Formula	Space group	System	experiment	Method	Remark	Result
hafnon (hafnium orthosilicate)	-	titanium–boron defect pair (Ti_Hf–B_Si), most favourable atomic arrangement for each defect charge	-	DD-r²SCAN	the pair may not be bound; not checked against measurements	transition level above valence band (-2/-3) 7.21 eV; pressure coefficient of the transition level's height above the valence band (-2/-3) 47 meV/GPa; pressure coefficient of the transition level's depth below the conduction band (-2/-3) -23 meV/GPa
HfZrO4	Pc	W on Hf's site next to Y on Zr's site, an ordered alloy, in its lowest form at each charge	-	DD-r²SCAN	not checked against measurements	transition level above valence band (0/-1) 3.99 eV; pressure coefficient of the transition level's height above the valence band (0/-1) 13 meV/GPa; pressure coefficient of the transition level's depth below the conduction band (0/-1) 0 meV/GPa
alpha-quartz SiO2	P3221	Sn on Si's site next to interstitial Na, in its lowest form at each charge	-	DFT-r2SCAN	not checked against measurements	transition level above valence band (+1/0) 3.91 eV
zinc blende ZnS	-	chlorine at an interstitial site (Cl_i)	-	DD-RSH-CAM	a lower state may be missing; this method missed its lab check	transition level above valence band (+1/-1) 2.16 eV; transition level below conduction band (+1/-1) 1.93 eV
diamond cubic silicon	-	iridium substitutional (Ir_Si), total magnetization (μB): 1 for q = 0, 0 for q = -1	Si (Fd-3m): defect level below the conduction band 0.24 eV (for Ir, acceptor, substitutional, DLTS)	DFT-HSE06	-	transition level above valence band (0/-1) 0.93 eV; transition level below conduction band (0/-1) 0.21 eV
4H-silicon carbide	P63mc	vacancy–sulfur defect pair (V_Si–S_C), Si_h–C_k site pair, total magnetization 1 μ_B (q = +1) and 2 μ_B (q = 0)	-	DFT-HSE06	the spin is unsure; may be a broken-symmetry spin state	transition level above valence band (+1/0) 1.33 eV; transition level below conduction band (+1/0) 1.81 eV
monoclinic gallium(III) oxide	-	hydrogen–calcium defect pair (H_i–Ca_Ga), at the Ga site with 6 O neighbors (average distance 2.00 Å), spin moment 1 μB in the +1 charge state and 0 μB in the 0 charge state	-	HISS	this method missed its lab check	transition level above valence band (+1/0) 1.10 eV; transition level below conduction band (+1/0) 4.30 eV
diamond-cubic Ge	Fd-3m	S on Ge's site next to Sn on Ge's site, in its lowest form at each charge	-	DFT-HSE06	-	transition level above valence band (+2/+1) 0.27 eV; pressure coefficient of the transition level's height above the valence band (+2/+1) 8 meV/GPa; pressure coefficient of the transition level's depth below the conduction band (+2/+1) 43 meV/GPa
hexagonal lanthana	P-3m1	copper-on-lanthanum substitution (Cu_La)	-	DFT-HSE06	less sure for a partly filled d or f shell; r2SCAN misplaces the host's 4f levels; a charge may not be stable; the carriers may be the host's own; the host's gap may be too narrow; this method missed its lab check	transition level above valence band (+2/+1) 1.16 eV; transition level below conduction band (+2/+1) 4.07 eV; transition level above valence band (+1/0) 1.28 eV; transition level below conduction band (+1/0) 3.96 eV
an adatom of In on free-standing monolayer 1T-ZrSe2	-	-	-	DFT-HSE06	a shallow level, mostly set by the cell's size; depends on the cell's size; such values missed their lab check	transition level above valence band (+1/0) 1.00 eV; transition level below conduction band (+1/0) 0.21 eV; transition level relative to the vacuum level (+1/0) -5.18 eV
HfO2	Pca21	Ta on Hf's site next to interstitial H, in its lowest form at each charge	-	DFT-r2SCAN	the pair may not be bound; not checked against measurements	transition level above valence band (+2/0) 2.95 eV; pressure coefficient of the transition level's height above the valence band (+2/0) 1 meV/GPa; pressure coefficient of the transition level's depth below the conduction band (+2/0) 10 meV/GPa
zircon-type ZrSiO4	-	potassium-on-silicon substitution (K_Si)	-	DD-RSH-CAM	-	transition level above valence band (+2/+1) 2.73 eV; transition level below conduction band (+2/+1) 5.27 eV; transition level above valence band (-1/-3) 4.16 eV; transition level below conduction band (-1/-3) 3.84 eV